Compound, System, Method, Remark, Result
Si(110) slab with one H adsorbed on each Si atom of the top layer, "reaction Si-H* + Hf(NEtMe)4 → Si-NEtMe* + HfH(NEtMe)3 (Hf(NEtMe)4 = tetrakis(ethylmethylamido)hafnium), lateral cell area 1.25 nm², under 10 Pa of gas", transition-state theory on r²SCAN+rVV10, "this method missed its lab check on sticking probabilities; crowded by its periodic images; from a constrained structure, not a true saddle; with estimated vibrations", "log10 of net reaction events per site per second at 150 °C, disregarding competing reactions -12.1; log10 of net reaction events per site per second at 250 °C, disregarding competing reactions -10.3; log10 of net reaction events per site per second at 350 °C, disregarding competing reactions -9.1; log10 of net reaction events per site per second at 450 °C, disregarding competing reactions -8.2"
clean tungsten (110) surface, "reaction [C4H9S]* + WOCl4 → Cl* + [C4H9S]WOCl3 at a full inhibitor layer of butanethiol (bound by BuSH → C4H9S* + ½ H2; 6.1 per nm²), less one molecule per cell,, lateral cell area 1.48 nm², under 10 Pa of gas", transition-state theory on rev-vdW-DF2//r²SCAN+rVV10, "not checked against measurements; from a constrained structure, not a true saddle; the adsorbed precursor is ionized, so this holds only at about one per cell; the reference layer relaxed to a lower form; the top may be a constrained point on the way into the layer; with estimated vibrations", "log10 of net reaction events per site per second at 250 °C, disregarding competing reactions -4.5; log10 of net reaction events per site per second at 400 °C, disregarding competing reactions -2.0; log10 of net reaction events per site per second at 550 °C, disregarding competing reactions -0.6"
non-crystalline HfO₂ with 6.7 surface OH groups per square nanometer, "reaction HfCl4 → HfCl3* + Cl* at a full inhibitor layer of methanethiol (bound by MeSH + OH* → CH3S* + H2O; 3.3 per nm²), less one molecule per cell,, lateral cell area 1.19 nm², under 10 Pa of gas", transition-state theory on r²SCAN+rVV10, "not checked against measurements; one patch of a glass that a learned potential made; the product can fall back, so it assumes a further step that takes 1 s; with estimated vibrations", "log10 of net reaction events per site per second at 150 °C, disregarding competing reactions -0.9; log10 of net reaction events per site per second at 250 °C, disregarding competing reactions -0.7; log10 of net reaction events per site per second at 350 °C, disregarding competing reactions -1.4"
clean TiN(100) surface, "reaction Mo(CO)6 → Mo(CO)5* + CO* at a full inhibitor layer of pyrrole (bound by pyrrole → C4H4N* + ½ H2; 3.9 per nm²), lateral cell area 1.78 nm², under 10 Pa of gas", transition-state theory on rev-vdW-DF2//r²SCAN+rVV10, "not checked against measurements; from a constrained structure, not a true saddle; the inhibitors move aside, over an unknown barrier; the product can fall back, so it assumes a further step that takes 1 s; with estimated vibrations", "log10 of net reaction events per site per second at 150 °C, disregarding competing reactions -25.3; log10 of net reaction events per site per second at 250 °C, disregarding competing reactions -22.1; log10 of net reaction events per site per second at 350 °C, disregarding competing reactions -21.1"